{"formula": "OH-terminated α-cristobalite SiO₂(101), 4.9 single SiOH/nm²", "case": "reaction O-Ta(NMe2)4* + O → O-Ta(NMe2)3(NMeCH2)* + OH (hydrogen abstraction by a radical; following O-H* + Ta(NMe2)5 → O-Ta(NMe2)4* + HNMe2; the grafted Ta is bonded to one O of the surface), lateral cell area of 1.63 nm²", "xc": "rev-vdW-DF2//r2SCAN+rVV10", "remark": "not checked against measurements; other bonds change too", "net reaction energy including product desorption, from separated reactants to separated products [eV]": -1.14}
{"formula": "dissociation of adsorbed Ta(NH₂)(HI)I₄ to adsorbed Ta(NH₂)I₄ and HI on N-terminated ε-TaN(101̄1)", "xc": "r2SCAN+rVV10//rev-vdW-DF2", "remark": "this method puts whole depositions too far uphill", "ΔE of reaction with adsorbates at infinite separation [eV]": -3.54}
{"formula": "reaction Co(Me-amd)2* → Co(Me-amd)* + Me-amd* on Co(0001)", "case": "Me-amd: N,N'-dimethylacetamidinate", "xc": "r2SCAN+rVV10//rev-vdW-DF2", "remark": "this method puts whole depositions too far uphill; its magnetic state may differ from rev-vdW-DF2's; may be bound too weakly, as this method favours another spin", "ΔE of reaction with adsorbates at infinite separation [eV]": -0.25}
{"formula": "vitreous InGaZnO₄", "case": "reaction In-O + H2 → In-H + H-O of one molecule with one In-O bond, one representative scissile bond (2.19 Å), attacked In centre bound to 6 O, leaving-group O bound to 4 In at 108°, 112° and 139° to the scissile bond", "xc": "rev-vdW-DF2 on r2SCAN+rVV10 geometries", "remark": "the same calculation in r2SCAN+rVV10 missed its lab check on reaction energies; a learned potential made the glass; other bonds change too; the search is unsure in glasses with a metal; reducing the cations instead may be far more favourable", "reaction energy relative to the gas-phase molecule and the pristine glass (negative = exothermic) [eV]": 1.33}
{"formula": "AlN(0001), with three F for every four top Al atoms", "case": "ligand transfer F* + Hacac → acac* + HF, which hands acac to a top Al atom (originally bonded to 3 N and 3 F), 1.33 nm² cell", "xc": "ωB97M-V//r2SCAN+rVV10", "remark": "not checked against measurements; other bonds change too; the polar slab has an unscreened field; the product has a lower form", "reaction energy ΔE = E(separated products) − E(separated reactants) [eV]": -1.92, "reaction energy of the product desorption step [eV]": 1.68}
{"formula": "the reaction BF2* → BF* + F* on Pt(111)", "xc": "RPBE//rev-vdW-DF2", "remark": "not checked against measurements", "ΔE of reaction with adsorbates at infinite separation [eV]": 1.16}
{"formula": "H transfer from adsorbed CH₂CN to the Ni/Si-terminated NiSi(010) surface (unit cell with b < a < c) to give CHCN* and H*", "xc": "optB88-vdW//rev-vdW-DF2", "remark": "not checked against measurements", "ΔE of reaction with adsorbates at infinite separation [eV]": 0.38}
{"formula": "*CH₃O → *HCHO + *H on NiAl(100) (Al-terminated)", "xc": "RPBE//rev-vdW-DF2", "remark": "not checked against measurements", "ΔE of reaction with adsorbates at infinite separation [eV]": 0.07}
{"formula": "amorphous Si₃N₄ slab bearing 4.3 NH₂ and 4.3 NH per square nanometer of surface", "case": "etch step (*N)SiF3 + HF(g) → *NH + SiF4(g) (HF breaking the last Si-N back bond, with a neighbouring group of the surface as the proton's relay; once the site has reacted with 2 HF; the site also has a dative bond to *NH2), silicon atom with starting bonds of 1.61, 1.61 and 1.63 Å to fluorine and 1.73 and 2.15 Å to nitrogen, losing the 1.73 Å bond, 1.16 nm² simulation cell", "xc": "rev-vdW-DF2//r2SCAN+rVV10", "remark": "not checked against measurements; its edge-sharing tetrahedra may be unusually reactive; one patch of a glass that a learned potential made; one site of one small amorphous model; the surface is metastable, as it has a lower form", "reaction energy ΔEr (free reactants → free products) [eV]": -0.45, "reaction energy before product desorption (relative to isolated reactants) [eV]": -1.04, "energy required to desorb the volatile reaction product [eV]": 0.60}
{"formula": "CH₂CHC* → CHCHC* + H* on the Al-terminated D0₂₃ ZrAl₃(110) surface", "xc": "r2SCAN+rVV10//rev-vdW-DF2", "remark": "not checked against measurements", "ΔE of reaction with adsorbates at infinite separation [eV]": 0.05}
{"formula": "Si₃H₈* dissociation to SiH₃SiHSiH₃* + H* over Si-precovered, Si-terminated tetragonal WSi₂(112) (9.6 adatoms/nm²)", "case": "lateral cell area: 1.24 nm²", "xc": "r2SCAN+rVV10//rev-vdW-DF2", "remark": "not checked against measurements; the surface itself rearranges", "ΔE of reaction with adsorbates at infinite separation [eV]": -1.30}
{"formula": "cyclo[CH₂CH₂CH₂CHCH]* → cyclo[CH₂CH₂CHCHCH]* + H* on Al/Ru-terminated RuAl(110)", "xc": "optB88-vdW//rev-vdW-DF2", "remark": "not checked against measurements", "ΔE of reaction with adsorbates at infinite separation [eV]": -0.19}
{"formula": "SiH₂Cl₂* → SiHCl₂* + H* step on Ni-terminated δ-Ni₂Si(100), indexed with b < a < c, at an Cl precoverage of 5.7 nm⁻²", "case": "lateral cell area: 1.05 nm²", "xc": "r2SCAN+rVV10//rev-vdW-DF2", "remark": "not checked against measurements; the layer rearranges into a higher form than its reference, and a lower one may exist", "ΔE of reaction with adsorbates at infinite separation [eV]": -0.25}
{"formula": "hydroxylated hexagonal La2O3(0001), with 10.0 OH per nm²", "case": "etch step *La + *OH + HCl(g) → *La-Cl + H2O(g) (HCl turning OH into H2O), 1.20 nm² slab model", "xc": "r2SCAN+rVV10", "remark": "not checked against measurements; the surface has many forms, and lower ones may exist; the surface is metastable, as it has a lower form", "reaction energy ΔEr (free reactants → free products) [eV]": -1.30, "reaction energy before product desorption (relative to isolated reactants) [eV]": -1.68}
{"formula": "Si(100)-(2×1):Cl with one Cl on each dimer atom", "case": "etch step (*O)(*Si)(*SiCl)SiCl + Cl(g) → Si-Cl-Si, with the radical bridging the two atoms whose bond has parted (Cl• breaking the Si-Si dimer bond; O inserted in one of its back bonds), A = 1.18 nm² per surface cell", "xc": "rev-vdW-DF2//r2SCAN+rVV10", "remark": "not checked against measurements; the product isn't quite the equation's; without the halogen atom's spin-orbit coupling", "energy of reaction at the most stable site found, referenced to the separated reactants [eV]": -1.89}
{"formula": "the reaction CH3CH2CH2C* → CH3CH2CHC* + H* on Co/Si-terminated CoSi2(110)", "xc": "rev-vdW-DF2", "remark": "not checked against measurements", "ΔE of reaction with adsorbates at infinite separation [eV]": 0.40}